Computed values

r²SCAN run on Zr3N4 in Pnma finished: ΔH_f = -1.81 eV/atom
r²SCAN run on Mn6Fe3Ga in I4_1md, no. 109 finished: ΔH_f = 0.01 eV/atom
r2SCAN+U run on MnGaF3 in Cmcm, no. 63 finished: ΔH_f = -2.36 eV/atom
r²SCAN run on BaIrAsH in P4/nmm finished: ΔH_f = -0.73 eV/atom
r²SCAN run on CoTl8O in R-3m, no. 166 finished: ΔH_f = -0.16 eV/atom
r²SCAN run on CsAu2As in P4/nmm, no. 129 finished: ΔH_f = -0.45 eV/atom
HSE06 run on RbKMg2H6 in P4/mmm finished: ΔH_f = -0.28 eV/atom
r²SCAN run on YCuOSe in P4/nmm, no. 129 finished: ΔH_f = -2.18 eV/atom
PBE run on ScZrCoNi in F-43m, no. 216 finished: ΔH_f = -0.39 eV/atom
r²SCAN run on Ti5V2Re in I4/mmm, no. 139 finished: ΔH_f = -0.13 eV/atom
PBE run on zirconium(IV) carbide in P6_3/mmc, no. 194 finished: ΔH_f = -0.69 eV/atom [observed: ZrC (cubic, Fm-3m): formation enthalpy -47.7 kcal/mol, or -1.03 eV/atom]
r2SCAN+D4 run on AuTeS in P-1 finished: ΔH_f = 0.05 eV/atom
r²SCAN run on LuAuGe in P6_3mc, no. 186 finished: ΔH_f = -0.82 eV/atom
r2SCAN+rVV10 run on downeyite (selenious anhydride) finished: ΔH_f = -0.75 eV/atom [observed: formation enthalpy -56.33 kcal/mol (298 K)]
r2SCAN+rVV10 run on TeOF2 in P4_1, no. 76 finished: ΔH_f = -1.86 eV/atom
HSEsol run on RbAgBrCl2 in I4/m finished: ΔH_f = -1.07 eV/atom
r2SCAN+rVV10 run on AsSeI in C2/m, no. 12 finished: ΔH_f = -0.18 eV/atom
r²SCAN run on NaSr2YSe4 in Cmmm finished: ΔH_f = -2.16 eV/atom
PBE run on CaBe2Ge2 in P4/nmm, no. 129 finished: ΔH_f = -0.26 eV/atom
r²SCAN run on CaLu2Ag2S5 in Cm finished: ΔH_f = -1.68 eV/atom
r²SCAN run on ordered Ba1.5Sr0.5NbMoO6 in I-42d, no. 122 finished: ΔH_f = -2.92 eV/atom
HSE06 run on TlBaO2Br in Cmcm, no. 63 finished: ΔH_f = -1.57 eV/atom
r2SCAN+rVV10 run on chlorine monofluoride in P2_1/c, no. 14 finished: ΔH_f = -0.49 eV/atom
r²SCAN run on CaRh3Si2 in Imma finished: ΔH_f = -0.99 eV/atom
PBE run on SmSiO2N in P4/mmm, no. 123 finished: ΔH_f = -2.21 eV/atom
r²SCAN run on ZnCoSnSe4 in I-42m, no. 121 finished: ΔH_f = -0.50 eV/atom
r²SCAN run on Th2Co14Ni3 in R-3m, no. 166 finished: ΔH_f = -0.05 eV/atom
PBE run on YMnGa in P4/nmm, no. 129 finished: ΔH_f = -0.33 eV/atom
r²SCAN run on Pt2B in Pnnm finished: ΔH_f = -0.28 eV/atom
LDA run on Mn2PtO6 in C2/m finished: ΔH_f = -1.53 eV/atom
LDA run on SrRhH7 in R3m, no. 160 finished: ΔH_f = -0.42 eV/atom
r2SCAN+rVV10 run on Rb2PtI2Br4 in I4/mmm, no. 139 finished: ΔH_f = -1.09 eV/atom